First-principles data

formula, symmetry, method, magnetization M [Bohr magnetons per atom]
Y₃₆W₅MoO₇₂, P1̄, r²SCAN, 0.00